| compound | space group | method | calculated band gap E$_g$ [eV] |
|---|---|---|---|
| orthorhombic BiN$_2$F$_5$ | Immm | rMGGAC | 3.34 |